Simulation summary

SiMe3Cl adsorbed on bare zinc-blende ZnS(110) (coverage 0.82 per nm², intact) was studied in r2SCAN+rVV10, where its shortest bond from adsorbate Cl to surface Zn equals 2.55 Å and its largest change in d(Si–Cl) from the free to the adsorbed molecule equals 0.048 Å.